oxygen vacancy defect in an amorphous ZrO2 capacitor with top and bottom TiN(001) electrodes and 5.2 more oxygen atoms per nm², interface 2, 2.0 Å from the electrode's outermost plane, site bonded to 1 Ti and 2 Zr, 8.6×10¹³ /cm² / HSE06 (remark: one site in one model; the defect moves or rebonds away from this site; includes another atom's leaving its site) / number of electrons the electrode gains from the defect, from Bader analysis: 1.05
surface reaction CHOH(a) → CH(a) + OH(a) on NiSi(010) terminated by both Ni and Si atoms (cell with b < a < c) / harmonic transition-state theory on rev-vdW-DF2 (remark: this method missed its lab check on barriers) / log10(kf/s⁻¹) at 200 °C: 10.6 / log10(kf/s⁻¹) at 300 °C: 11.1 / log10(kf/s⁻¹) at 400 °C: 11.4 / log10 of the backward rate constant in site⁻¹ s⁻¹ at 300 °C and unit coverages: -2.2
amorphous InGaZnO4, O atom (bonded to 1 In, 1 Ga and 1 Zn at 1.82 to 2.10 Å) (the lower in coupling of 2 such), quenched sample no. 5, free of defects / LAK on r2SCAN geometries (remark: such values missed their lab check; a learned potential made the glass) / ¹⁷O quadrupolar coupling constant C_Q: 5.30 MHz
amorphous In-Ga-Zn-O (In:Ga:Zn = 5:1:6), O atom (neighbours In at 2.12 Å (which has 4 O), In at 2.19 Å (5 O), In at 2.26 Å (4 O), In at 2.46 Å (5 O); 2.33 Å from the defect) at an O vacancy (charge 0; the missing O was bonded to 4 In; nearest metals In at 1.5 Å, In at 2.1 Å, In at 2.2 Å, In at 2.6 Å and Zn at 3.7 Å) / r2SCAN ΔSCF (remark: not checked against measurements; a learned potential made the glass) / O 1s chemical shift in binding energy, referenced to the average of all O sites in the defect-free film: 0.32 eV
reaction Al(CH3CH(CH2)CH3)2(iPr-amd)* → Al(CH3CH(CH2)CH3)2* + iPr-amd* on Al/Ni-terminated NiAl(110), iPr-amd: N,N'-diisopropylacetamidinate / RPBE//rev-vdW-DF2 (remark: this method puts whole depositions too far uphill) / ΔE_rxn (species adsorbed separately): 0.46 eV
removal of one chlorine atom from an isolated FeCl(CO) molecule to leave Fe(CO) / CCSD(T)//ωB97X-D3(BJ) (remark: not checked against measurements; a ground state's spin is unsure) / 0 K bond dissociation energy: 4.93 eV
an extra Mo atom in porous organosilicate glass (SiCOH) with two methyl groups to three Si, charge +1, mean over cells' lowest sites / r²SCAN (remark: the glass is a bond-switching model) / net atomic charge of Mo from Bader analysis: 1.49 e / total magnetisation: 3 μB
system of two uncharged Kr atoms in free space, lowest-lying state found, unrestricted orbitals / scalar-relativistic r2SCAN (remark: spin-contaminated, so the true ground state's may differ) / net number of unpaired electrons at 0.4 Å: 0.00